Crystal & Space group & Functional & Mean distance from Li to its 4 nearest neighbours [Å] & Mean distance from Na to its 4 nearest neighbours [Å] \\
\hline
Li2Na2O4Pt & Cm, #8 & r2SCAN meta-GGA & 2.103 & 2.256 \\
NaLi3C4N4 & Pm & GGA-PBEsol & 2.122 & 2.422 \\